First-principles data

Calculations on LuWO4 (space group P2/c) with r2SCAN+U with independent particles and r2SCAN+U's gap, at long wavelengths yield an IPA birefringence Δn(0) in the static limit of 0.140 and a long-wavelength refractive index (IPA) of 2.24.